{"formula": "α-cristobalite SiO2(101) with 4.9 single silanols per nm²", "case": "reaction O-SiH3* + H2Se → O-SiH2(SeH)* + H2 (co-reactant's ligand exchange; following O-H* + SiH3(NiPr2) → O-SiH3* + HNiPr2; the grafted Si is bonded to one O of the surface), 1.63 nm² cell", "xc": "transition-state theory on HSE06-D3(BJ)//r2SCAN+rVV10", "remark": "r2SCAN+rVV10 missed its lab check on barriers", "decadic logarithm of the unimolecular rate constant (s⁻¹) for reaction of the adsorbed complex at 300 °C": -3.9, "decadic logarithm of the unimolecular rate constant (s⁻¹) for reaction of the adsorbed complex at 400 °C": -1.8}